DFT results

crystal	symmetry	system	method	remark	result	experiment
hexagonal CdIn3	P63/mmc, #194	(0001) surface, 13.5 Å film	PBE+D3(BJ)	-	work function Φ 3.8 eV	-
Pb5SSe4	Immm	(100) surface, 8.7 Å film	SevenNet-l3i5 (machine-learned potential)	-	surface energy γ 0.2 J/m2	-
2H-PbI2	P-3m1, #164	free-standing 2D crystal, 1 layer	r²SCAN+rVV10	-	VBM depth below vacuum 6.6 eV	-
orthorhombic ScNbB4	Pmmm, #47	S_B defect (site 2 of 2), 1 in 16	SCAN	doubtful: it includes the strain energy of another functional's geometry	ΔE_sub 3.6 eV	-
monoclinic LaCI	C2/m, #12	-	PBE+D3	-	computed band gap 0.0 eV	band gap 0 eV (a metal, no gap)
orthorhombic CoNi4AlSi4	Cmmm, #65	-	MACE-MPA-0 (machine-learned potential)	-	average volume per atom 11 Å³ per atom	-
trigonal ordered In0.5Al0.5N	P3m1, #156	-	GGA-PBEsol	-	unit-cell edge length a 3.302 Å; c-axis length 16.41 Å	-
cubic MgO	Fm-3m, #225	(110) surface, 10.5 Å film	GGA-PBE	-	computed band gap 2.0 eV	bulk MgO (magnesia, Fm-3m): band gap 7.8 eV
rhombohedral Fe3Co3Si2	R3m, #160	As_Si defect (next to 5 Co and 3 Fe), 25% As	GGA-PBEsol	doubtful	electronic DOS in a window of about ±0.4 eV centered on the Fermi energy 0.673 states/eV per atom; degree of spin polarisation around EF -29.14 %	-
tetragonal HgGa2Te4	I-42m, #121	-	GGA-PBEsol	-	formation enthalpy -0.3 eV per atom	-
orthorhombic ordered W0.375Mo0.625	Pmmm, #47	-	PET-OMAD-S (machine-learned potential)	-	modulus of rigidity (Hill average) 103.2 GPa; polycrystalline Young's modulus (Hill) 275.1 GPa; Voigt-Reuss-Hill Poisson ratio ν_VRH 0.332	-
orthorhombic Ga2AlP3	Imm2, #44	(100) surface, 7.7 Å film	SCAN	doubtful: it includes the strain energy of another functional's geometry	surface energy γ 1.0 J/m2	-